## VCu2Zn (#47)
r2SCAN results
ΔHf: -0.05 eV atom⁻¹

## CuTiS2 (#147)
r²SCAN+rVV10 results
ΔHf: -1.14 eV atom⁻¹

## Pt2Ga2Te5 (P3m1)
r²SCAN+rVV10 results
ΔHf: -0.37 eV atom⁻¹

## BaSiBi (P-1)
r2SCAN results
ΔHf: -0.54 eV atom⁻¹